Simulation summary

transition-state theory on optB88-vdW//r²SCAN+rVV10 run on bare (110) face of molybdenum, reaction [C2H3N3]* + Mo(CO)6 → [C2H3N3]Mo(CO)5* + CO at a full inhibitor layer of 1,2,4-triazole (bound by triazole → C2H3N3*; 2.6 per nm²), 1.54 nm² cell, gas at 10 Pa (remark: not checked against measurements; from a constrained structure, not a true saddle; with estimated vibrations) finished: log10 of the net rate per site in s⁻¹ at 150 °C, ignoring competing reactions = -7.3, log10 of the net rate per site in s⁻¹ at 250 °C, ignoring competing reactions = -6.3, log10 of the net rate per site in s⁻¹ at 350 °C, ignoring competing reactions = -5.6
transition-state theory on r²SCAN+rVV10 run on amorphous SiO2 film surface with an areal OH density of 4.1/nm², reaction [CH3O3S]* + MoCl5 → Cl* + [CH3O3S]MoCl4 at a full inhibitor layer of methanesulfonic acid (bound by MeSO3H + OH* → CH3SO3* + H2O; 3.4 per nm²), less one molecule per cell,, 1.45 nm² cell, gas at 10 Pa (remark: not checked against measurements; a higher saddle may lie on the way; from a constrained structure, not a true saddle; one patch of a glass that a learned potential made; the slab has a lower form; with estimated vibrations) finished: log10 of the net rate per site in s⁻¹ at 250 °C, ignoring competing reactions = -5.4, log10 of the net rate per site in s⁻¹ at 400 °C, ignoring competing reactions = -4.5, log10 of the net rate per site in s⁻¹ at 550 °C, ignoring competing reactions = -3.8
transition-state theory on optB88-vdW//r²SCAN+rVV10 run on amorphous Ta2O5 with 4.7 OH per nm², reaction MoCl5 → MoCl4* + Cl* at a full inhibitor layer of aniline (bound by aniline + OH* → C6H6N* + H2O; 3.9 per nm²), 1.27 nm² cell, gas at 10 Pa (remark: not checked against measurements; from a constrained structure, not a true saddle; its electronic state is in doubt; one patch of a glass that a learned potential made; other bonds change too; the adsorbed precursor is ionized, so this holds only at about one per cell; the constraint may raise the top; the product can fall back, so it assumes a further step that takes 1 s; the slab has a lower form; with estimated vibrations) finished: log10 of the net rate per site in s⁻¹ at 250 °C, ignoring competing reactions = -17.2, log10 of the net rate per site in s⁻¹ at 400 °C, ignoring competing reactions = -16.3, log10 of the net rate per site in s⁻¹ at 550 °C, ignoring competing reactions = -15.7
transition-state theory on rev-vdW-DF2//r²SCAN+rVV10 run on amorphous HfO2 film surface with an areal OH density of 6.7/nm², reaction C6H13S* + H* → HexSH at a full inhibitor layer of hexanethiol (bound by HexSH + OH* → C6H13S* + H2O; 4.2 per nm²), 1.19 nm² cell (remark: r2SCAN+rVV10 missed its lab check on layers' densities and losses; one patch of a glass that a learned potential made; the loss may only thin the layer) finished: log10 of the net rate per site in s⁻¹ at 150 °C, ignoring competing reactions = 6.8, log10 of the net rate per site in s⁻¹ at 250 °C, ignoring competing reactions = 9.1, log10 of the net rate per site in s⁻¹ at 350 °C, ignoring competing reactions = 10.5, log10 of the net rate per site in s⁻¹ at 450 °C, ignoring competing reactions = 11.1
transition-state theory on rev-vdW-DF2//r²SCAN+rVV10 run on amorphous WO3 with 4.1 OH/nm² (model of the native oxide on W), reaction RuCpEt(CO)2 → Ru(C5H5)Et(CO)* + CO (RuCpEt(CO)2 = dicarbonyl(cyclopentadienyl)(ethyl)ruthenium), 1.46 nm² cell, gas at 10 Pa (remark: this method missed its lab check on sticking probabilities; may be too low, as electrons probably enter the slab's coarsely sampled conduction band; one patch of a glass that a learned potential made; with estimated vibrations) finished: log10 of the net rate per site in s⁻¹ at 150 °C, ignoring competing reactions = -16.3, log10 of the net rate per site in s⁻¹ at 250 °C, ignoring competing reactions = -13.4, log10 of the net rate per site in s⁻¹ at 350 °C, ignoring competing reactions = -11.4, log10 of the net rate per site in s⁻¹ at 450 °C, ignoring competing reactions = -9.9
transition-state theory on ωB97M-V//r²SCAN+rVV10 run on amorphous Si3N4 surface with 4.3 NH2 nm⁻² and 4.3 NH nm⁻², reaction N-H* + HfCp(NMe2)3 → N-Hf(C5H5)(NMe2)2* + HNMe2 (HfCp(NMe2)3 = (cyclopentadienyl)tris(dimethylamido)hafnium) at a full inhibitor layer of acetic acid (bound by AcOH + NH2* → C2H3O2* + NH3; 4.3 per nm²), less one molecule per cell,, 1.16 nm² cell, gas at 10 Pa (remark: not checked against measurements; its edge-sharing tetrahedra may be unusually reactive; one patch of a glass that a learned potential made; the slab has a lower form; with estimated vibrations) finished: log10 of the net rate per site in s⁻¹ at 150 °C, ignoring competing reactions = -9.4, log10 of the net rate per site in s⁻¹ at 250 °C, ignoring competing reactions = -8.6, log10 of the net rate per site in s⁻¹ at 350 °C, ignoring competing reactions = -8.0
transition-state theory on rev-vdW-DF2//r²SCAN+rVV10 run on bare (110) face of tungsten, reaction MoCl5 → MoCl5* (between the inhibitors) at a full inhibitor layer of iodoethane (bound by EtI → C2H4* + I* + ½ H2; 2.7 per nm²), 1.48 nm² cell, gas at 10 Pa (remark: not checked against measurements; from a constrained structure, not a true saddle; the adsorbed precursor is ionized, so this holds only at about one per cell; the inhibitors move aside, over an unknown barrier; the product can fall back, so it assumes a further step that takes 1 s; the top may be a constrained point on the way into the layer; with estimated vibrations) finished: log10 of the net rate per site in s⁻¹ at 250 °C, ignoring competing reactions = 4.1, log10 of the net rate per site in s⁻¹ at 400 °C, ignoring competing reactions = 1.4, log10 of the net rate per site in s⁻¹ at 550 °C, ignoring competing reactions = -1.5
transition-state theory on ωB97M-V//r²SCAN+rVV10 run on amorphous Al2O3 film surface with an areal OH density of 7.2/nm², reaction O-H* + HfCl4 → O-HfCl3* + HCl at a full inhibitor layer of aniline (bound by aniline + OH* → C6H6N* + H2O; 4.5 per nm²), less one molecule per cell,, 1.11 nm² cell, gas at 10 Pa (remark: not checked against measurements; a higher saddle may lie on the way; from a constrained structure, not a true saddle; one patch of a glass that a learned potential made; the slab has a lower form; with estimated vibrations) finished: log10 of the net rate per site in s⁻¹ at 150 °C, ignoring competing reactions = 0.4, log10 of the net rate per site in s⁻¹ at 250 °C, ignoring competing reactions = 2.8, log10 of the net rate per site in s⁻¹ at 350 °C, ignoring competing reactions = 3.9
transition-state theory on optB88-vdW//r²SCAN+rVV10 run on bare (0001) face of ruthenium, reaction Ru(PhEt)(Et-chd) → Ru(PhEt)* + Et-chd* (Ru(PhEt)(Et-chd) = (1-ethyl-1,4-cyclohexadiene)(ethylbenzene)ruthenium) at a full inhibitor layer of butanal (bound by butanal → C4H7O* + ½ H2; 3.8 per nm²), less one molecule per cell,, 1.57 nm² cell, gas at 10 Pa (remark: not checked against measurements; a by-product's leaving isn't counted; a spectator ligand has slipped on or left its metal; from a constrained structure, not a true saddle; the inhibitors move aside, over an unknown barrier; with estimated vibrations) finished: log10 of the net rate per site in s⁻¹ at 150 °C, ignoring competing reactions = -10.1, log10 of the net rate per site in s⁻¹ at 250 °C, ignoring competing reactions = -8.2, log10 of the net rate per site in s⁻¹ at 350 °C, ignoring competing reactions = -6.9
transition-state theory on rev-vdW-DF2//r²SCAN+rVV10 run on hydrogen-passivated Si0.5Ge0.5(100)-(2×1) surface with a single H on every dimer atom, reaction Si-H* + PCl3 → Si-Cl* + PHCl2, 1.22 nm² cell, gas at 10 Pa (remark: this method missed its lab check on sticking probabilities; one random arrangement of the alloy; the saddle covers only part of the step; with estimated vibrations) finished: log10 of the net rate per site in s⁻¹ at 150 °C, ignoring competing reactions = -10.6, log10 of the net rate per site in s⁻¹ at 250 °C, ignoring competing reactions = -8.6, log10 of the net rate per site in s⁻¹ at 350 °C, ignoring competing reactions = -7.1, log10 of the net rate per site in s⁻¹ at 450 °C, ignoring competing reactions = -6.1
transition-state theory on r²SCAN+rVV10 run on amorphous TiO2 film surface with an areal OH density of 4.1/nm², reaction C2H5O* + H2O → EtOH + OH* at a full inhibitor layer of ethanol (bound by EtOH + OH* → C2H5O* + H2O; 4.1 per nm²), 1.46 nm² cell, gas at 10 Pa (remark: this method missed its lab check on layers' densities and losses; one patch of a glass that a learned potential made; the loss may only thin the layer) finished: log10 of the net rate per site in s⁻¹ at 150 °C, ignoring competing reactions = 1.3, log10 of the net rate per site in s⁻¹ at 250 °C, ignoring competing reactions = 1.4, log10 of the net rate per site in s⁻¹ at 350 °C, ignoring competing reactions = 1.3, log10 of the net rate per site in s⁻¹ at 450 °C, ignoring competing reactions = 1.2
transition-state theory on r²SCAN+rVV10 run on hydroxylated (-111) surface of monoclinic ZrO2, with 4.5 bridging OH groups per nm², reaction C4H9O2* + H* → C4H10O2 at a full inhibitor layer of butanal (bound by butanal + H* → C4H9O*; 3.0 per nm²), 1.33 nm² cell (remark: this method missed its lab check on layers' densities and losses; the reference surface relaxed to a lower form) finished: log10 of the net rate per site in s⁻¹ at 150 °C, ignoring competing reactions = -11.4, log10 of the net rate per site in s⁻¹ at 250 °C, ignoring competing reactions = -5.7, log10 of the net rate per site in s⁻¹ at 350 °C, ignoring competing reactions = -1.8, log10 of the net rate per site in s⁻¹ at 450 °C, ignoring competing reactions = 1.0
transition-state theory on rev-vdW-DF2//r²SCAN+rVV10 run on clean TiSi2(001) with the C54 structure, reaction HfI4 → HfI3* + I*, 1.57 nm² cell, gas at 10 Pa (remark: this method missed its lab check on sticking probabilities; other bonds change too; the product can fall back, so it assumes a further step that takes 1 s; the saddle may be that of another motion; the slab has a lower form) finished: log10 of the net rate per site in s⁻¹ at 150 °C, ignoring competing reactions = -2.4, log10 of the net rate per site in s⁻¹ at 250 °C, ignoring competing reactions = -1.8, log10 of the net rate per site in s⁻¹ at 350 °C, ignoring competing reactions = -1.4, log10 of the net rate per site in s⁻¹ at 450 °C, ignoring competing reactions = -1.1
transition-state theory on HSE06-D3(BJ)//r²SCAN+rVV10 run on Si(100)-(2×1), with one H on each dimer atom, reaction Si(nPr)(OMe)3 → Si(nPr)(OMe)2* + OMe* (opening one of the surface's Si-Si bonds; Si(nPr)(OMe)3 = trimethoxy(propyl)silane), 1.18 nm² cell, gas at 10 Pa (remark: r2SCAN+rVV10 missed its lab check on sticking probabilities; the product can fall back, so it assumes a further step that takes 1 s; with estimated vibrations) finished: log10 of the net rate per site in s⁻¹ at 150 °C, ignoring competing reactions = -18.9, log10 of the net rate per site in s⁻¹ at 250 °C, ignoring competing reactions = -17.3, log10 of the net rate per site in s⁻¹ at 350 °C, ignoring competing reactions = -17.3, log10 of the net rate per site in s⁻¹ at 450 °C, ignoring competing reactions = -17.3
transition-state theory on rev-vdW-DF2//r²SCAN+rVV10 run on bare (111) face of platinum, reaction Ru(tmm)(CO)3 → Ru(tmm)(CO)2* + CO* (Ru(tmm)(CO)3 = tricarbonyl(trimethylenemethane)ruthenium) at a full inhibitor layer of trimethoxy(propyl)silane (bound by Si(nPr)(OMe)3 → SiC6H15O3* + ½ H2; 1.8 per nm²), less one molecule per cell,, 1.67 nm² cell, gas at 10 Pa (remark: not checked against measurements; the product can fall back, so it assumes a further step that takes 1 s; with estimated vibrations) finished: log10 of the net rate per site in s⁻¹ at 150 °C, ignoring competing reactions = -0.3, log10 of the net rate per site in s⁻¹ at 250 °C, ignoring competing reactions = 0.0, log10 of the net rate per site in s⁻¹ at 350 °C, ignoring competing reactions = 0.3
transition-state theory on optB88-vdW//r²SCAN+rVV10 run on Cu2O(100) with bridging OH at an areal density of 5.6/nm², standing in for copper's native oxide, reaction O-H* + Ru(tmm)(CO)3 → O-Ru(CO)3(tmm·H)* (Ru(tmm)(CO)3 = tricarbonyl(trimethylenemethane)ruthenium) at a full inhibitor layer of acetic acid (bound by AcOH + OH* → C2H3O2* + H2O; 5.6 per nm²), less one molecule per cell,, 1.43 nm² cell, gas at 10 Pa (remark: not checked against measurements; other bonds change too; the product can fall back, so it assumes a further step that takes 1 s; with estimated vibrations) finished: log10 of the net rate per site in s⁻¹ at 150 °C, ignoring competing reactions = -22.4, log10 of the net rate per site in s⁻¹ at 250 °C, ignoring competing reactions = -20.8, log10 of the net rate per site in s⁻¹ at 350 °C, ignoring competing reactions = -19.6